Computed values

Formula & System & Theory & Remark & Result \\
\hline
rupture of the Si–N linkage of Si(NH2)3-NHSiH3, a molecular model of silicon nitride, by HF together with HCl in aqueous medium & associative mechanism, 3 additional explicit waters, preformed etchant complex at 1 mol/L & r2SCAN-D4/SMD//B3LYP-D4 & this method missed its lab check; probably overstates the barrier, as another protonated group would leave first; ωB97M-V's Si-N barriers are far below those from measured etch rates & overall free-energy barrier ΔG‡ (25 °C, largest climb from the reactants or any earlier minimum) 55.2 kJ mol⁻¹; log10 of the pseudo-first-order Eyring rate constant per bond in s⁻¹ at 25 °C and 1 mol/L preassociated etchant 3.1 \\
attack of aqueous HF on Si(GeH3)3–H (molecular model of SiGe) with Si–H bond rupture & associative attack at 1 molar etchant, with 3 more water molecules included explicitly & r2SCAN-D4/SMD//B3LYP-D4 & this method missed its lab check & overall free-energy barrier ΔG‡ (25 °C, largest climb from the reactants or any earlier minimum) 81.5 kJ mol⁻¹; log10 k (Eyring, per bond, k in s⁻¹, 25 °C, 1 M etchant) -1.5 \\
the aqueous cleavage of the Si-H bond of Si(GeH3)F2-H (a cluster model of SiGe) by HF & 3 further explicit waters, etchant at 1 mol/L, associative path & r2SCAN-D4/SMD//B3LYP-D4 & this method missed its lab check & overall free-energy barrier ΔG‡ (25 °C, largest climb from the reactants or any earlier minimum) 34.3 kJ mol⁻¹; log10 k (Eyring, per bond, k in s⁻¹, 25 °C, 1 M etchant) 6.8 \\
aqueous SiF3-OSi(OH)3 + HF2⁻ reaction (Si–O cleavage, SiO2 cluster model) & 3 additional explicit water molecules, 1 M etchant, associative pathway, not the lowest path found & r2SCAN-D4/SMD//B3LYP-D4 & this method missed its lab check & overall free-energy barrier ΔG‡ (25 °C, largest climb from the reactants or any earlier minimum) 28.3 kJ mol⁻¹ \\
aqueous Ge–Ge bond scission in the Ge model cluster GeHF2–GeH3 by HF & associative attack at 1 molar etchant, with 3 more water molecules included explicitly & r2SCAN-D4/SMD//B3LYP-D4 & this method missed its lab check; the vibrations don't confirm a saddle; ωB97M-V's barriers for Ge and SiGe are far above those from measured etch rates & overall free-energy barrier ΔG‡ (25 °C, largest climb from the reactants or any earlier minimum) 151.2 kJ mol⁻¹; log10 k (Eyring, per bond, k in s⁻¹, 25 °C, 1 M etchant) -13.7 \\
Si-C bond breaking by acid hydrolysis (H3O⁺, aqueous) in the SiF3-CH3 cluster model of a low-dielectric-constant organosilicate & associative attack at 1 molar etchant, with 6 more water molecules included explicitly & ωB97M-V/C-PCM//B3LYP-D4 & this method missed its lab check; probably too high, as the hydronium must stay beside the bond & overall free-energy barrier ΔG‡ (25 °C, largest climb from the reactants or any earlier minimum) 169.2 kJ mol⁻¹; log10 k (Eyring, per bond, k in s⁻¹, 25 °C, 1 M etchant) -16.9 \\
attack by water, facilitated by aqueous H2PO4⁻, that cleaves the Si–N linkage of a SiF3-N(SiH3)2 cluster representing silicon nitride & associative attack at 1 molar etchant, with 3 more water molecules included explicitly & LC-ωPBE-D3(BJ)/SMD//B3LYP-D4 & this method missed its lab check; another path, with a much lower barrier, may be taken instead; ωB97M-V's Si-N barriers are far below those from measured etch rates & Gibbs energy of activation at 25 °C taken as the largest increase from the reactants or any preceding minimum on or off the reaction path 50.5 kJ mol⁻¹; log10 k (Eyring, per bond, k in s⁻¹, 25 °C, 1 M etchant) 4.0 \\
reaction of the silicon oxynitride model cluster SiF3-OSi(NH2)3 with aqueous F⁻ to break the Si–O bond & 3 additional explicit water molecules, 1 M etchant, associative pathway, not the lowest path found & LC-ωPBE-D3(BJ)/SMD//B3LYP-D4 & this method missed its lab check; rough, as a constrained structure stands in for a saddle & overall free-energy barrier ΔG‡ (25 °C, largest climb from the reactants or any earlier minimum) 57.4 kJ mol⁻¹ \\
the aqueous cleavage of the Si-O bond of Si(OH)F2-OSi(OH)3 (a cluster model of SiO2) by F⁻ & 3 further explicit waters, etchant at 1 mol/L, associative path & LC-ωPBE-D3(BJ)/SMD//B3LYP-D4 & this method missed its lab check & overall free-energy barrier ΔG‡ (25 °C, largest climb from the reactants or any earlier minimum) 66.6 kJ mol⁻¹; log10 k (Eyring, per bond, k in s⁻¹, 25 °C, 1 M etchant) 1.1 \\
aqueous-phase Si–O bond scission in the SiO2 cluster model Si(OSiH3)2F-OSiH3 by HF in the presence of HCl & associative mechanism, 3 additional explicit waters, preformed etchant complex at 1 mol/L & PBE0-D3(BJ)/SMD//B3LYP-D4 & this method missed its lab check & overall free-energy barrier ΔG‡ (25 °C, largest climb from the reactants or any earlier minimum) 68.1 kJ mol⁻¹; log10 of the pseudo-first-order Eyring rate constant per bond in s⁻¹ at 25 °C and 1 mol/L preassociated etchant 0.9 \\
hydrolysis of the Ge–Sn bond in the GeSn cluster model GeH3-SnH3 by H2O in aqueous solution & model with 3 extra explicit waters, reacting directly in pure water without forming an adduct & r2SCAN-D4/SMD//B3LYP-D4 & this method missed its lab check & overall free-energy barrier ΔG‡ (25 °C, largest climb from the reactants or any earlier minimum) 129.4 kJ mol⁻¹; base-10 logarithm of the per-bond Eyring rate (s⁻¹) in neat water at 25 °C -9.9 \\
aqueous Si(GeH3)2F-GeH3 + OH⁻ reaction (Si–Ge cleavage, SiGe cluster model) & associative attack at 1 molar etchant, with 3 more water molecules included explicitly & PBE0-D3(BJ)/SMD//B3LYP-D4 & this method missed its lab check; ωB97M-V's barriers for Ge and SiGe are far above those from measured etch rates & overall free-energy barrier ΔG‡ (25 °C, largest climb from the reactants or any earlier minimum) 36.9 kJ mol⁻¹; log10 k (Eyring, per bond, k in s⁻¹, 25 °C, 1 M etchant) 6.3 \\
aqueous cleavage of the Sn-O bond of Sn(OH)3-OGa(OH)2(H2O) (a cluster model of an oxide of In, Ga, Zn or Sn, such as IGZO or ITO) by H3PO4 & microsolvated by 3 extra waters, 1 mol/L etchant, metal binds the entering ligand first & LC-ωPBE-D3(BJ)/SMD//B3LYP-D4 & this method missed its lab check; rough, as its top isn't a saddle; the metal has fewer neighbors than in many solids, so may react far more easily than its film; the metal may hold too few waters; ωB97M-V's barriers on metals are below measured ones; forms with a further bridge, which can be much lower, were left out & overall free-energy barrier ΔG‡ (25 °C, largest climb from the reactants or any earlier minimum) 57.3 kJ mol⁻¹; log10 k (Eyring, per bond, k in s⁻¹, 25 °C, 1 M etchant) 2.8 \\
ethylenediamine-assisted hydrolysis of the Si–C bond in the low-k organosilicate cluster model Si(OSiH3)3–CH3 in aqueous solution & associative attack at 1 molar etchant, with 3 more water molecules included explicitly & r2SCAN-D4/SMD//B3LYP-D4 & this method missed its lab check & overall free-energy barrier ΔG‡ (25 °C, largest climb from the reactants or any earlier minimum) 147.4 kJ mol⁻¹; log10 k (Eyring, per bond, k in s⁻¹, 25 °C, 1 M etchant) -13.0 \\
the aqueous cleavage of the Si-N bond of Si(NH2)2F-NHSiH3 (a cluster model of silicon nitride) by OH⁻ with N(CH3)4⁺ & 3 further explicit waters, etchant at 1 mol/L, its parts already together, associative path & r2SCAN-D4/SMD//B3LYP-D4 & this method missed its lab check; probably overstates the barrier, as another protonated group would leave first; ωB97M-V's Si-N barriers are far below those from measured etch rates & Gibbs energy of activation at 25 °C taken as the largest increase from the reactants or any preceding minimum on or off the reaction path 50.5 kJ mol⁻¹; log10 of the pseudo-first-order Eyring rate constant per bond in s⁻¹ at 25 °C and 1 mol/L preassociated etchant 3.9 \\
the aqueous cleavage of the Ge-O bond of GeH2(SiH3)-OH (a cluster model of SiGe) by H2O2 (keeping its O-O bond) & 3 further explicit waters, etchant at 1 mol/L, associative path & LC-ωPBE-D3(BJ)/SMD//B3LYP-D4 & this method missed its lab check & overall free-energy barrier ΔG‡ (25 °C, largest climb from the reactants or any earlier minimum) 93.1 kJ mol⁻¹; log10 k (Eyring, per bond, k in s⁻¹, 25 °C, 1 M etchant) -3.5 \\